Simulation summary

| compound | space group | system | theory | remark | highest zone-center phonon frequency [cm-1] |
|---|---|---|---|---|---|
| WNi4 | I4/m | +2% uniaxial strain along [100], other dimensions held | GGA-PBEsol | without LO-TO splitting | 262 |